Calculated properties

At the DFT (r2SCAN) level, Lu2Zn17 (space group R-3m) shows a near-Fermi-level density of states (DOS, window half-width ≈ 0.4 eV) of 0.211 states/eV per atom.
At the optB88-vdW level, Mo3ReS8 (space group Pmm2) (+2% biaxial strain in the (010) plane, other dimensions held) shows a near-Fermi-level density of states (DOS, window half-width ≈ 0.4 eV) of 0.266 states/eV per atom.